DFT results

With r2SCAN+rVV10, for the best-conducting or the mean polarisation, we obtain for Ti2O3F [C2/m] an energy of the lowest plasmon for the best-conducting or the mean polarisation of 1.86 eV.

With r2SCAN, for the best-conducting or the mean polarisation, we obtain for RhNb3Se6 [P6322] (remark: above a zero of ε1 at 0.55 eV that is too damped to count) an energy of the lowest plasmon for the best-conducting or the mean polarisation of 22.21 eV.